Computed values

formula; space group; case; theory; remark; γ_surf [J/m²]
Fe3VZr2; P63/mmc, No. 194; (10-10) surface, film 4.3 angstroms in thickness; r2SCAN; doubtful; 2.2
Ni2Si2Sr; I4/mmm, No. 139; (101) surface, film 7.5 angstroms in thickness; MACE-MPA-0 (machine-learned potential); -; 1.0
PtTe; P63/mmc, No. 194; (10-10) surface, film 14.6 angstroms in thickness; r2SCAN; -; 0.4
Pb3Se2Sn2Te3; C2/m, No. 12; (100) surface, film 12.8 angstroms in thickness; HSE06; doubtful: it includes the strain energy of another functional's geometry; 0.3
AuPtW; P4/nmm, No. 129; (001) surface, film 12.3 angstroms in thickness; PET-OMat-S (machine-learned potential); -; 0.7
CuPd2Pt; Cmcm, No. 63; (001) surface, film 3.8 angstroms in thickness; PET-OMAD-S (machine-learned potential); -; 1.8
Rh2Ge; Pnma; (100) surface, 8.1 Å film; HISS; doubtful: it includes the strain energy of another functional's geometry; 2.0
YBO2Se; Cmc21; (100) surface, 11.2 Å film; LDA; doubtful: it includes the strain energy of another functional's geometry; 0.5